Sn2Pt2BaLi in P-3m1, no. 164 by r2SCAN meta-GGA -> volume 23.8 Å³/atom